Crystal; Symmetry; Functional; Electronic density of states near the Fermi level (within about 0.2 eV) [states/eV per atom]; Fermi velocity averaged over the Fermi surface [10⁵ m/s]
niobium disulfide; #166; SCAN+rVV10; 0.609; 4.416